First-principles data

According to LDA, α-Ge has a longitudinal wave velocity of the polycrystalline aggregate of 4.998 km s⁻¹, a transverse wave speed c$_{T}$ in a polycrystalline solid of 2.994 km s⁻¹ and a Debye temperature from elastic constants of 347.8 K. As measured, it has a longitudinal speed of sound of 5.41 km/s, a transverse speed of sound of 3.207 km/s (cubic, 0 K) and a Debye temperature of 370 K (diamond, 0 K).
At the LDA level, CuSe (10$\bar{1}$0) (P6$_{3}$/mmc) (10.1 Å film) (remark: doubtful: it includes the strain energy of another functional's geometry) shows a γ$_{surf}$ of 0.77 J/m^2.